First-principles data

- 4H-SiC (No. 186), P interstitial defect, 4H polytype, +1 charge state, defect concentration 1×10²⁰ cm⁻³, free-carrier scattering neglected: r2SCAN + T-matrix and Boltzmann transport (remark: this method missed its lab check on dopants that give free carriers; the defect's scattering is probably a little low) in-plane (⊥ c) lattice thermal conductivity at 300 K 164 W/mK, κL ∥ c at 300 K 144 W/mK